r²SCAN with hybrid band edges predicts that 4H-SiC covered by amorphous Al0.7Pr0.3O1.5 (remark: a learned potential made the glass; this method failed a lab check: barrier for electrons; 4f levels left out) has an electron injection barrier of 1.028 eV.

r²SCAN with HSE06 band edges predicts that O on the F site in ThNF (R-3m, No. 166) (in the growth environment that most promotes this defect) has a midgap formation energy of 0.08 eV.

r²SCAN with HSE06 band edges gives Sb on the Ge site in Ga2GeO5 (Cmcm, No. 63) (in the growth environment that most promotes this defect) (remark: further charges may be stable) a midgap formation energy of -0.34 eV.

r2SCAN gives SmRe4Si2 (P42/mnm, No. 136) a lowest plasmon energy of 19.57 eV and a width of the hyperbolic frequency range of 0.00 eV.

r²SCAN+rVV10 gives GaSb(100) (F-43m) with an YCuS2(100) (Pnma) overlayer a work of separation (WoS) of 0.61 J m⁻².

r2SCAN gives RhIr2Pt2 (C2/m) an electric field gradient Vzz at Ir of -1.24 ×10²¹ V/m², an asymmetry parameter of the electric field gradient at Ir of 0.90, an abs(CQ) for Ir of 24.4 MHz and an Ir NQR frequency ν_NQR (highest line) of 13.7 MHz.

HSE06 + spin-orbit coupling predicts that mobile holes (h⁺) in ordered Sr0.5Ca0.5SnO3 (Pmn21, No. 31) has a maximum S²σ/τ at 300 K of 15 ×10¹⁰ W/(m K² s), a maximum S²σ/τ at 600 K of 22 ×10¹⁰ W/(m K² s) and a maximum S²σ/τ at 900 K of 24 ×10¹⁰ W/(m K² s).

r²SCAN with HSE06 band edges predicts that a missing Zn atom in ZnGeO3 ilmenite (remark: further charges may be stable) has a PL band width W(300 K) for electron capture by the -1 state of 0.69 eV.

r²SCAN+rVV10 predicts that RbAgHgCl5 (C2/c, No. 15) has an electric field gradient Vzz at Hg of -51.4 ×10²¹ V/m², an asymmetry parameter of the electric field gradient at Hg of 0.06, an abs(CQ) for Hg of 481 MHz and a Hg NQR frequency ν_NQR (highest line) of 241 MHz.

r2SCAN gives the Mössbauer hyperfine parameters of 197Au in AuGe13Si17P (P1, No. 1) a quadrupole splitting ΔEQ of Au of 5.76 mm/s, an electric field gradient Vzz at Au of 54.2 ×10²¹ V/m² and an asymmetry parameter of the electric field gradient at Au of 0.10.

r²SCAN+rVV10 gives the Mössbauer hyperfine parameters of 197Au in Sr4Au2Bi5 (P2/m, No. 10) a quadrupole splitting ΔEQ of Au of 4.36 mm/s, an electric field gradient Vzz at Au of 39.3 ×10²¹ V/m² and an asymmetry parameter of the electric field gradient at Au of 0.54.

GW (G₀W₀@r²SCAN) gives Ag4Bi2O5 (Pnna) a calculated band gap Eg of 2.97 eV.

r²SCAN+rVV10 gives Bi2Al4O9(001) (Pbam) with a Ni3Sn4(100) (C2/m) overlayer an interfacial dipole energy of 1.08 eV.

r2SCAN gives the 193Ir Mössbauer spectrum of Y3Rh2IrIn3 (P-62m) a quadrupole splitting ΔEQ of Ir of 2.43 mm/s, an electric field gradient Vzz at Ir of 15.7 ×10²¹ V/m² and an asymmetry parameter of the electric field gradient at Ir of 0.00.

r²SCAN+rVV10 predicts that the Mössbauer hyperfine parameters of 197Au in NiAuTe2 (R-3m, No. 166) has a quadrupole splitting ΔEQ of Au of -4.09 mm/s, an electric field gradient Vzz at Au of -38.6 ×10²¹ V/m² and an asymmetry parameter of the electric field gradient at Au of 0.00.

r2SCAN predicts that AuSn2 (R-3m, No. 166) has an electric field gradient Vzz at Au of -8.63 ×10²¹ V/m², an asymmetry parameter of the electric field gradient at Au of 0.00, an abs(CQ) for Au of 114 MHz and an Au NQR frequency ν_NQR (highest line) of 57.0 MHz.